Simulation summary

1. an O vacancy near the interface of amorphous La2O3 on amorphous SiO2, 4.0 Å into the amorphous La2O3 from interface 2, at a site bonded to 4 La: HSE06 (remark: one site in one model; this method missed its lab check) isotropic HFCC (139La) of the atom with the largest spin population, charge state -1 426.5 MHz